DFT results

amorphous In-Ga-Zn oxide (In:Ga:Zn = 2:1:2), O atom (bonded to 1 In, 1 Ga and 2 Zn; to 1 In, 1 Ga and 3 Zn without the defect; 3.41 Å from the defect) at an O vacancy (charge +2; the missing O was bonded to 1 In and 2 Ga; nearest metals Ga at 2.6 Å, In at 2.7 Å, Ga at 2.8 Å, Zn at 3.3 Å and Ga at 3.3 Å) | HSE06 on r2SCAN geometries (remark: such values missed their lab check; a learned potential made the glass) | ¹⁷O quadrupole coupling C_Q (eQV_zz/h): 2.60 MHz